Within DD-PBE0 on HSE06 geometries, phosphorus substituting for oxygen in baddeleyite-type HfO2 (charge 0, spin 1/2, on the O site with 3 Hf at a mean 2.08 Å, about C1 symmetry, nucleus: P with 4 Hf at 2.42 to 2.78 Å and 3 O at 2.59 to 2.76 Å, part of the defect and with the most spin) (remark: this charge is never the stable one; the isotropic part lacks core polarization) is found to have an A_iso(³¹P) of 118 MHz and an axial hyperfine parameter b of phosphorus-31 (with A∥ = a + 2b) of 240 MHz.
A Si atom (in ClSi; bonded to Cl, and to 3 Ru of the surface) of reacted Si2Cl6 (split into ClSi (on Ru), 3 × Cl (on Ru) and Cl2Si (on Ru)) on bare Ru(0001) (coverage 0.99 per nm²) was studied in RPBE ΔSCF on r²SCAN+rVV10 geometries (remark: not checked against measurements; other products may be lower), where its Si 2p3/2 binding energy shift with respect to Si bound to 3 Cl and another Si in gaseous Si2Cl6 (adsorbate-free surface's work function added) equals -4.23 eV.